DFT results

With r2SCAN, we obtain for LaRhAuGe2 [P4/nmm] an enthalpy of formation of -0.83 eV/atom.
With r2SCAN, we obtain for ordered Ti2Ga0.5Al0.5 [C2/m, #12] a size of the Al NMR quadrupolar coupling C_Q of 9.36 MHz and a highest-frequency Al NQR line of 2.79 MHz.
Calculations on Hf2ON2 [Cc, #9] with r2SCAN yield an electron effective mass m_e* along the b direction of 0.90 m_0, a conduction-band effective mass at 3° from [10−1] of 1.2 m_0 and a m_e* (24° from c*) of 2.7 m_0.
Calculations on KTlRuCl6 [C2, #5] with r²SCAN+rVV10 yield a formation energy relative to the convex hull of 100 meV atom⁻¹, a cohesive energy E_c of 3.19 eV/atom, a density of 3.47 g/cm3 and an energy of formation including the spin-orbit interaction of -1.187 eV/atom.